Calculated properties

| Crystal | Symmetry | System | Theory | Remark | Result |
|---|---|---|---|---|---|
| Mg2Y3Sc (101) | P4/mmm | 7.0 Å thick layer | DFT (LDA) | - | mean density of states in a window of roughly ±0.2 eV centred on EF 1.556 states/eV per atom |
| Fe6AlSn | P4/mmm | neutral B interstitial, 32-atom cell | DFT-PBEsol | - | mean density of states in a window of roughly ±0.4 eV centred on EF 0.849 states/eV per atom; spin polarisation of the electronic states near the Fermi level -22.51 %; total spin moment per cell 44.89 μB; largest on-site spin moment 2.604 μB |
| NaHgBiF6 | P3 | neutral fluorine-site vacancy (VF) (next to 1 Bi, 8 F, 2 Hg and 1 Na), 27-atom supercell | hybrid DFT (HSE06) | - | theoretical largest eigenvalue gap in the neighborhood of the Fermi level 2.655 eV; theoretical gap between the highest occupied and lowest unoccupied levels 1.346 eV; total spin moment per cell 1 μB; largest on-site spin moment 0.379 μB |
| Y2ZrO5 | C2/c | neutral oxygen-site vacancy (VO) (site 3 of 3), 32-atom supercell | DFT (r2SCAN) | - | theoretical largest eigenvalue gap in the neighborhood of the Fermi level 3.173 eV; theoretical gap between the highest occupied and lowest unoccupied levels 1.586 eV |
| Sc2GaSn3 | - | slab model of the (001) surface, thickness ≈ 8 Å, indices referred to the ordered cell, Zn substituted for the outermost Sn | DFT-PBEsol | doubtful | mean density of states in a window of roughly ±0.2 eV centred on EF 0.982 states/eV per atom |
| ordered ZrSi1.25Ge0.75 | Cm | - | DFT (r2SCAN) | - | atomic volume 17 Å^3/atom |
| Sc3URe8 | P3m1 | neutral rhenium on the scandium site (ReSc) (next to 12 Re, 1 Sc and 3 U), 36-atom supercell | DFT-PBEsol | - | mean density of states in a window of roughly ±0.4 eV centred on EF 1.090 states/eV per atom; spin polarisation of the electronic states near the Fermi level 4.77 %; total spin moment per cell 1.754 μB; largest on-site spin moment 0.454 μB |
| Ti2CoNiGe2 | Pmc21 | - | DFT-PBEsol | - | atomic volume 13 Å^3/atom |
| Ta2NbVN4 | P-6m2 | - | PBEsol+DMFT | - | theoretical VBM–CBM gap 0.0 eV |
| cubic mercury(II) fluoride (110) | - | 3.9 Å thick layer | hybrid DFT (HSE06) | - | theoretical lowest direct band-gap energy E_dir 3.282 eV |
| TiSnPt2Se8 | - | platinum-site iron (FePt) (site 1 of 2) in a sheet, site fraction 1/6 | DFT (r2SCAN) | - | a 3.697 Å; unit cell dimension b 12.56 Å; thickness d from the bottommost to the topmost atom 3.190 Å; ⟨dNN⟩ (dopant site, 6-fold coordination) 2.444 Å; per-atom area change ΔA/A0 -0.402 % |
| ordered Mg0.2Zn0.8 | C2/m | neutral magnesium-site vacancy (VMg), 30-atom supercell, Zn-rich conditions | hybrid DFT (HSE06) | doubtful: it includes the strain energy of another functional's geometry | energy of formation 0.5 eV |
| HfMnIr2 | Fm-3m | neutral manganese on the iridium site (MnIr), 32-atom supercell | DFT-PBEsol | - | mean density of states in a window of roughly ±0.4 eV centred on EF 0.507 states/eV per atom; spin polarisation of the electronic states near the Fermi level 46.82 %; total spin moment per cell 38.36 μB; largest on-site spin moment 3.854 μB |
| TaAsTe | Immm | - | DFT (r2SCAN) | - | E_f -0.4 eV atom⁻¹ |
| Rb2PdH4 (100) | P42/mnm | 8.7 Å thick layer | HISS | - | CBM depth below vacuum 1.1 eV |
| TaNb2C2 | R-3m | - | DFT (r2SCAN) | - | atomic volume 13 Å^3/atom |
| SrCd2Ge2 | I4/mmm | germanium-site antimony (SbGe), site fraction 1/10 | DFT (r2SCAN) | - | mean density of states in a window of roughly ±0.4 eV centred on EF 0.348 states/eV per atom |
| Pt2Ni | I4/mmm | - | optB86b-vdW | - | magnetization M 0.5 μB/atom |
| Cs2HgSnTe4 | I-42m | (100) surface, 13.5 Å film | DFT (LDA) | doubtful: it includes the strain energy of another functional's geometry | surface formation energy 0.3 J m⁻² |
| Ti4AuInC2 | P-6m2 | - | WC | doubtful: it includes the strain energy of another functional's geometry | E_f -0.7 eV atom⁻¹ |
| ordered Hg0.5Zn0.5S0.75Te0.25 | P3m1 | - | DFT-PBEsol | - | theoretical VBM–CBM gap 0.0 eV |
| TaPt2Se5Te | Cm | - | rev-vdW-DF2 | - | mean density of states in a window of roughly ±0.4 eV centred on EF 0.370 states/eV per atom |
| cubic indium(III) oxide | - | indium-site cobalt (CoIn) (site 1 of 2), site fraction 1/16 | DFT (r2SCAN) | - | a 10.11 Å; ⟨dNN⟩ (dopant site, 6-fold coordination) 2.054 Å; volume change per atom -1.498 % |
| Ni3Sn-type UPt3 (0001) | - | 5.0 Å thick layer | DFT (LDA) | - | work function 4.8 eV |
| Ca3Pd2Au7 (100) | C2/m | 9.0 Å thick layer | MS0 | - | mean density of states in a window of roughly ±0.2 eV centred on EF 0.336 states/eV per atom |
| TlIn5S6 | P21/m | Ga substituting for Tl, 1 in 4 | DFT (r2SCAN) | - | a 8.855 Å; unit cell dimension b 3.939 Å; cell parameter along the c axis 17.68 Å; ⟨dNN⟩ (dopant site, 13-fold coordination) 3.634 Å; volume change per atom -0.437 % |
| BaLaPd2P2 | P-3m1 | (11-20) surface, 4.2 Å film | DFT-PBEsol | - | work function 3.4 eV |
| Sc3SiSe2 | Immm | (100) surface, 7.6 Å film | DFT (r2SCAN) | - | theoretical VBM–CBM gap 0.0 eV |
| FeCo5Ga4 | P4/mmm | (110) surface, 8.0 Å film | hybrid DFT (HSE06) | doubtful: it includes the strain energy of another functional's geometry | surface formation energy 1.2 J m⁻² |
| NbMoAl2 | P4mm | - | DFT (r2SCAN) | - | mean density of states in a window of roughly ±0.4 eV centred on EF 0.652 states/eV per atom; Hill-averaged shear modulus GH 69.02 GPa; Young's modulus (Voigt–Reuss–Hill average) 180.4 GPa; excess enthalpy over a mechanical mixture of P4/nmm MoAl and P4/nmm NbAl -1.102 meV per atom; Poisson's ratio (Hill) 0.307; longitudinal wave speed cL in a polycrystal 6.314 km s⁻¹ |
| B2 Mo0.5W0.5 | - | - | DFT (r2SCAN) | - | density 14.73 g cm⁻³; mean NN distance 2.736 Å; average nearest-neighbor distance around Mo (CN = 8) 2.736 Å; average nearest-neighbor distance around W (CN = 8) 2.736 Å |
| LiRuO3 | C2/m | - | RPA@r2SCAN | - | E_f -1.2 eV atom⁻¹ |